LAK on r2SCAN geometries gives an O atom (bonded to 1 In and 2 Ga; 2.09 Å from the defect) at an O vacancy (charge +2; the missing O was bonded to 2 In, 1 Ga and 1 Zn; nearest metals Ga at 2.1 Å, In at 2.2 Å, In at 2.7 Å, Zn at 2.9 Å and Ga at 3.1 Å) in amorphous InGaZnO$_{4}$ with a low mass density of 4.75 g cm⁻³ (remark: such values missed their lab check; a learned potential made the glass; includes a lasting rearrangement of the glass) a quadrupole coupling C_Q of ¹⁷O of 4.76 MHz.